* amorphous InGaZnO4 generated with a cooling rate of 270 K/ps, O atom (bonded to 1 In and 2 Ga; 2.79 Å from the defect) at an O vacancy holding one H (charge +1; as H on metal; the missing O was bonded to 2 In and 1 Ga; nearest metals Ga at 1.9 Å, In at 2.1 Å, In at 2.5 Å, Ga at 3.5 Å and In at 3.5 Å): LAK on r²SCAN geometries (remark: such values missed their lab check; a learned potential made the glass) oxygen-17 quadrupolar coupling C_Q 5.89 MHz